DFT results

According to r2SCAN meta-GGA, Li_i at the 90° B-core Shockley partial in cubic BAs [F-43m] (Burgers vector 1/6⟨112⟩, line along ⟨110⟩, glide plane (111), core structure: glide set, with the double-period reconstruction, one defect per 13.5 Å of line) has a shortest interatomic distance from Li in the bulk crystal (charge state +1) of 2.12 angstrom and a net charge on the lithium atom from Löwdin population analysis, for the bulk defect with total charge +1 of 0.77 e.